Computed values

Q: What does HSE06 give for the Si_C substitutional defect near the SiO2-on-4H-SiC polar-face interfaces (model 3) (0.7 Å into the 4H-SiC from interface 1, the Si face, (0001), of 4H-SiC against SiO2, at a site bonded to 4 Si) (remark: one site in one model; this method missed its lab check)?
A: The E_t − E_v (+2/0), 4H-SiC is 0.04 eV, the E_C − ε(+2/0) of 4H-SiC is 3.09 eV, the (+2/0) charge transition level above the a-SiO2 VBM is 2.56 eV and the E_C − E_t (+2/0, a-SiO2) is 4.91 eV.